Calculated properties

Task: estimate the r²SCAN result for FeZrBa2O6 [Fm-3m].
Answer: density of states within about 0.4 eV of the Fermi level 0.176 states/eV per atom, spin polarisation near the Fermi level 82.23 % and largest spin moment on one atom 3.417 μB

Task: estimate the r²SCAN result for a neutral missing Al atom (site 1 of 2) in Al5GaP6 [P31m] (36 atoms per supercell, pure elements as reference) (remark: doubtful).
Answer: formation energy 5.42 eV

Q: What does HSE give for the (110) surface of Sc5Co4Cu [P4/mmm] (4.3 Å film)?
A: The calculated band gap is 0.00 eV.

Task: estimate the r²SCANh result for chalcopyrite AgInS2 [I-42d].
Answer: calculated widest gap near the Fermi level 1.428 eV and calculated gap between filled and empty levels 1.428 eV
Measurements on it find a band gap of 1.9 eV (chalcopyrite, 298 K, low-temperature form).

Q: What does SevenNet-0 (machine-learned potential) give for AlCo2Ta2 [P4/mbm]?
A: The shear modulus (Hill average) is 26.29 GPa, the Young's modulus (Hill average) is 75.66 GPa, the elastic constant C11 is 234.8 GPa, the elastic constant C12 is 176.5 GPa, the elastic constant C13 is 201.0 GPa and the elastic constant C33 is 232.5 GPa.

Task: estimate the HISS result for the (110) surface of HfZr2Cu [P4/mmm] (11.1 Å film).
Answer: work function 3.84 eV

Q: What does AM05 give for Br replacing Cl in FeNaCs2Cl6 [I4/mmm] (sublattice concentration 1/18) (remark: doubtful: it includes the strain energy of another functional's geometry)?
A: The substitution energy is 0.39 eV.

Task: estimate the r²SCAN result for Ru2Co3 [Immm].
Answer: magnetic moment 1.25 μB/atom

Q: What does BEEF-vdW give for the (100) surface of Au2Zn2In [I4/mmm] (9.2 Å film)?
A: The density of states within about 0.2 eV of the Fermi level is 0.363 states/eV per atom.

Task: estimate the r²SCAN result for Ga2AlBAs4 [P-42m].
Answer: lattice constant a 5.470 Å and lattice constant c 5.428 Å

Task: estimate the GGA-PBEsol result for the (11-20) face of Ge3Si2C [P3m1] (3.7 Å thin film).
Answer: surface energy 0.74 J/m2

Task: estimate the r²SCAN result for Si substituting for Sn in hexagonal Mn3Sn [P63/mmc] (1 in 6).
Answer: substitution energy -0.07 eV

Task: estimate the PET-MAD-S 1.6 (machine-learned potential) result for the (11-20) face of Pt2RhRu3 [P3m1] (8.1 Å thin film).
Answer: surface energy 2.80 J/m2

Task: estimate the LDA result for the (010) face of Mo3V [Immm] (8.7 Å thin film) (remark: doubtful: it includes the strain energy of another functional's geometry).
Answer: surface energy 3.33 J/m2

Task: estimate the HSE result for the (10-11) face of Al2ScSi2 [P-3m1] (9.3 Å thin film).
Answer: work function 3.60 eV

Q: What does HSE give for the (001) face of BiIn2Te [Cmcm] (12.4 Å thin film)?
A: The calculated band gap is 0.27 eV.

Q: What does SG4 give for the (11-20) surface of Ag6TeO6 [R-3] (10.3 Å film)?
A: The electron affinity is 4.66 eV.

Task: estimate the WC result for O replacing F in KBrF4 [I4/mcm] (sublattice concentration 1/16).
Answer: net spin moment of the cell 1 μB and largest spin moment on one atom 0.463 μB

Task: estimate the HSE result for a neutral Ag-on-Al antisite (next to 5 Ag, 6 Al and 1 Cu) in Al5Cu2Ag3 [Cm] (supercell size: 30 atoms).
Answer: density of states within about 0.4 eV of the Fermi level 0.202 states/eV per atom

Task: estimate the HSE12s result for the (100) face of MnSr2O3F [P4/nmm] (9.5 Å thin film) (remark: not the ground state; doubtful).
Answer: electron affinity 2.36 eV

Task: estimate the HSE result for the (001) face of InAg8 [I4/mmm] (4.1 Å thin film) (remark: doubtful: the k-mesh, or the interpolation on it, may be too coarse).
Answer: work function 4.26 eV

Q: What does GGA-PBEsol give for a neutral O interstitial in Y6IrO12 [R-3] (38-atom cell, from the pure elements)?
A: The formation energy is 1.19 eV.

Task: estimate the TM result for the (110) surface of SnSeTe [C2/m] (3.8 Å film).
Answer: ionization potential 5.80 eV

Q: What does optPBE-vdW give for the (100) face of AgBaSeF [P4/nmm] (6.5 Å thin film)?
A: The electron affinity is 2.92 eV.

Q: What does r²SCAN give for Ag replacing Sr in Al3Sr3Ge2SbO14 [P321] (sublattice concentration 1/6)?
A: The substitution energy is 8.41 eV.

Task: estimate the r²SCAN result for W replacing Zn (site 1 of 3) in tetragonal Zn3P2 (sublattice concentration 1/24).
Answer: substitution energy 2.56 eV

Q: What does HSE give for Rh5Zn [P4/mmm]?
A: The density of states within about 0.2 eV of the Fermi level is 0.823 states/eV per atom.

Task: estimate the GGA-PBEsol result for the (11-20) surface of PtAgCu5Al [R3m] (8.3 Å film).
Answer: surface energy 1.54 J/m2

Task: estimate the LDA result for Ge replacing Al (site 2 of 3) in Al5InAs6 [P-4m2] (20% Ge doping).
Answer: calculated gap between filled and empty levels 0.000 eV

Q: What does r²SCAN+rVV10 give for the (101) face of MoLu2O6 [I-42m] (15.4 Å thin film)?
A: The surface energy is 1.12 J/m2.

Task: estimate the HSE result for a neutral Sb-on-Cu antisite in CuSc4C2Sb [P-6m2] (supercell size: 32 atoms).
Answer: density of states within about 0.4 eV of the Fermi level 0.357 states/eV per atom

Q: What does r²SCAN+SOC give for Ta replacing Pd in In3Pd2 [P-3m1] (sublattice concentration 1/12) (remark: doubtful: it includes the strain energy of another functional's geometry)?
A: The substitution energy is 2.91 eV.